crystal, symmetry, case, theory, DOS near EF (about ±0.2 eV) [states/eV per atom], near-EF spin polarization [%], highest spin moment of any atom [μ_B]
Fe2Ni5, C2/c, "(100) surface, 10.9 Å film", LDA, 1.136, -61.82, 2.743